the gas-phase reaction CH2F2 → CHF + HF by CCSD(T)//PBE0-D3(BJ) (remark: the same calculation in ωB97M-V missed its lab check on main-group barriers) => ΔH‡ at 298 K for one step 328.6 kJ mol⁻¹
bimolecular gas-phase addition step SiH4 + MoO2Cl2 → MoH(O)(SiH3O)Cl2 by PBE0-D3(BJ)//ωB97X-D3(BJ) (remark: not checked against measurements) => singlet TS enthalpy relative to isolated reactants (T = 298 K) 75.3 kJ mol⁻¹
vapor-phase reaction of Ir(acac)(CO) with CH3OH to form the oxidative-addition product IrH(CH3O)(acac)(CO), acac: acetylacetonate by PBE0-D3(BJ)//ωB97X-D3(BJ) (remark: the same calculation in ωB97M-V missed its lab check on activation energies) => singlet TS enthalpy relative to isolated reactants (T = 298 K) -55.6 kJ mol⁻¹
gas-phase reaction Si(iPr)4 → SiH(iPr)3 + propene by CCSD(T)//PBE0-D3(BJ) (remark: not checked against measurements) => enthalpy of activation, ΔH‡, at T = 298 K for one step 365.5 kJ mol⁻¹
gas-phase reaction SbF3 + NH3 → SbF2(NH2) + HF by PBE0-D3(BJ) (remark: not checked against measurements; the saddle lies below the separated products; the barrier from the reactants' complex may be much higher) => enthalpy of activation at 298 K (one step, relative to separated reactants) 20.8 kJ mol⁻¹, single-step activation entropy from isolated reactants at T = 298 K, p = 1 bar -141 J/(mol K)
gas-phase reaction SiMe3(NEtMe) → SiHMe3 + MeN=CHMe by r2SCAN-D4//PBE0-D3(BJ) (remark: not checked against measurements) => enthalpy of activation, ΔH‡, at T = 298 K for one step 303.7 kJ mol⁻¹
the gas-phase silylation GeCl4 + SiH4 → GeCl3SiH3 + HCl by ωB97M-V//ωB97X-D3(BJ) (remark: not checked against measurements) => singlet TS enthalpy relative to isolated reactants (T = 298 K) 243.9 kJ mol⁻¹
gas-phase reaction InCl3 + H2S → InCl2(SH) + HCl by ωB97M(2)//PBE0-D3(BJ) (remark: not checked against measurements; the saddle lies below the separated products; the barrier from the reactants' complex may be much higher) => enthalpy of activation at 298 K (one step, relative to separated reactants) 2.7 kJ mol⁻¹
gas-phase reaction PH2(NMe2) → PH3 + MeN=CH2 by PBE0-D3(BJ) (remark: not checked against measurements) => enthalpy of activation, ΔH‡, at T = 298 K for one step 307.0 kJ mol⁻¹, ΔS^‡ for one step at 298 K, 1 bar -4 J/(mol K)
gas-phase reaction Sb(OtBu)3 + H2O → Sb(OH)(OtBu)2 + tBuOH by PBE0-D3(BJ) (remark: not checked against measurements; the barrier from the reactants' complex may be much higher) => enthalpy of activation at 298 K (one step, relative to separated reactants) 36.9 kJ mol⁻¹, single-step activation entropy from isolated reactants at T = 298 K, p = 1 bar -170 J/(mol K)
the gas-phase reaction SnCl3(NEtMe) → SnCl3(NHMe) + C2H4 by PBE0-D3(BJ) (remark: not checked against measurements) => enthalpy of activation, ΔH‡, at T = 298 K for one step 258.1 kJ mol⁻¹, ΔS^‡ for one step at 298 K, 1 bar 5 J/(mol K)
gas-phase reaction TaF4(NEtMe) → TaF4(NHMe) + C2H4 by ωB97M(2)//PBE0-D3(BJ) (remark: not checked against measurements) => enthalpy of activation, ΔH‡, at T = 298 K for one step 291.6 kJ mol⁻¹
gas-phase reaction Zr(MeCp)Et3 → Zr(MeCp)HEt2 + C2H4 by PBE0-D3(BJ)//ωB97M-V (remark: not checked against measurements; the saddle lies below the separated products) => enthalpy of activation, ΔH‡, at T = 298 K for one step 102.3 kJ mol⁻¹
the gas-phase reaction BH2N(CH3)2 → BN(CH3)2 + H2 by r2SCAN+rVV10//PBE0-D3(BJ) (remark: the same calculation in ωB97M-V missed its lab check on main-group barriers) => ΔH‡ at 298 K for one step 367.1 kJ mol⁻¹
the gas-phase reaction AlH2F → AlH + HF by rev-vdW-DF2//PBE0-D3(BJ) (remark: the same calculation in ωB97M-V missed its lab check on main-group barriers) => ΔH‡ at 298 K for one step 295.5 kJ mol⁻¹
the gas-phase reaction Cu(dmap) + H2O → Cu(OH) + Hdmap, dmap: 1-dimethylamino-2-propoxo by ωB97M(2)//PBE0-D3(BJ) (remark: not checked against measurements; the saddle lies below the separated products; the reactants first form a complex; the barrier from the reactants' complex may be much higher) => enthalpy of activation at 298 K (one step, relative to separated reactants) -78.9 kJ mol⁻¹
the gas-phase reaction Sn(OEt)2 → Sn(OH)(OEt) + C2H4 by ωB97M-V//PBE0-D3(BJ) (remark: not checked against measurements) => enthalpy of activation, ΔH‡, at T = 298 K for one step 259.2 kJ mol⁻¹, ΔG^‡ for one step at 298 K, 1 bar 258 kJ mol⁻¹, ΔG^‡ for one step at 500 K, 1 bar 258 kJ mol⁻¹, ΔG^‡ for one step at 700 K, 1 bar 256 kJ mol⁻¹
gas-phase reaction MoO2F2 + H2 → MoO2HF + HF by ωB97M-V//PBE0-D3(BJ) (remark: not checked against measurements) => enthalpy of activation at 298 K (one step, relative to separated reactants) 159.2 kJ mol⁻¹, GTS − ΣG(separated reactants) at 298 K and 1 bar, one step 193 kJ mol⁻¹, GTS − ΣG(separated reactants) at 500 K and 1 bar, one step 217 kJ mol⁻¹, GTS − ΣG(separated reactants) at 700 K and 1 bar, one step 242 kJ mol⁻¹
gas-phase reaction Si(NEt2)(OMe)3 → Si(NHEt)(OMe)3 + C2H4 by PBE0-D3(BJ) (remark: not checked against measurements) => enthalpy of activation, ΔH‡, at T = 298 K for one step 281.6 kJ mol⁻¹, ΔS^‡ for one step at 298 K, 1 bar -8 J/(mol K)
gas-phase reaction Ru(cyclo[CHCHCHCHN])(EtCp) + Si(OH)(OSiH3)3 → Ru(EtCp)(OH) + Si(OSiH3)3(cyclo[NCHCHCHCH]), second reactant: a molecular model of a lone silanol; surface modeled: silica by PW6B95-D3(BJ)//ωB97X-D3(BJ) (remark: not checked against measurements; the saddle lies below the separated products) => singlet TS enthalpy relative to isolated reactants (T = 298 K) 58.9 kJ mol⁻¹
gas-phase reaction Si(OH)(OtBu)3 + H2O → Si(OH)2(OtBu)2 + tBuOH by PBE0-D3(BJ) (remark: not checked against measurements; the barrier from the reactants' complex may be much higher) => enthalpy of activation at 298 K (one step, relative to separated reactants) 101.2 kJ mol⁻¹, single-step activation entropy from isolated reactants at T = 298 K, p = 1 bar -176 J/(mol K)
gas-phase reaction SiHMe(OEt)2 → SiHMe(OH)(OEt) + C2H4 by ωB97M(2)//PBE0-D3(BJ) (remark: not checked against measurements) => enthalpy of activation, ΔH‡, at T = 298 K for one step 263.6 kJ mol⁻¹
gas-phase addition of NH3 to rhodium mono(acetylacetonate) affording RhH(acac)(NH2), acac: acetylacetonate by PBE0-D3(BJ)//ωB97X-D3(BJ) (remark: the same calculation in ωB97M-V missed its lab check on activation energies; a ground state's spin is unsure) => singlet TS enthalpy relative to isolated reactants (T = 298 K) -12.2 kJ mol⁻¹
bimolecular gas-phase abstraction step O + SiH4 → SiH3 + OH by PW6B95-D3(BJ)//ωB97X-D3(BJ) (remark: the same calculation in ωB97M-V missed its lab check on activation energies; a structure keeps a stray imaginary mode) => 298 K activation enthalpy for the triplet channel measured from the separated-reactant asymptote -7.9 kJ mol⁻¹